Computed values

1. S_N substitutional at a three-Ga-backed N dangling-bond site near a SiO$_{2}$/polar-face Al$_{0.25}$Ga$_{0.75}$N interface, 1.1 Å deep in Al$_{0.25}$Ga$_{0.75}$N, interface 2, N-face (000$\bar{1}$) Al$_{0.25}$Ga$_{0.75}$N/SiO$_{2}$: hybrid DFT (HSE06) (remark: one site in one model; not checked against measurements) passivation reaction energy (negative if exothermic) exchanging atoms with orthorhombic S8 and N2 molecules (Fermi level at mid-gap of Al0.25Ga0.75N) -1.54 eV